Computed values

harmonic transition-state theory on RPBE//rev-vdW-DF2 gives the reaction Ru(EtCp)(dmpd)* → Ru(CH3C(CH)CHC(CH2)CH3)(EtCp)* + H* on Ru(0001) precovered with 5.0 H per nm² (1.59 nm² cell, dmpd: 2,4-dimethylpentadienyl) (remark: the search may have missed a lower arrangement of the layer; may be too fast, as any rise to the separated fragments isn't counted; the reactant is unbound in this method, so this means little) a log10(k_f/s⁻¹) at 200 °C of 1.8, a log10(k_f/s⁻¹) at 300 °C of 3.7 and a log10(k_f/s⁻¹) at 400 °C of 5.1.